{"compound": "C2H2 adsorbate on Mo(111)", "method": "rev-vdW-DF2", "shortest bond from adsorbate C to surface Mo [Å]": 2.23, "C-H bond length within the adsorbate [Å]": 1.14, "C-C bond length within the adsorbate [Å]": 1.48}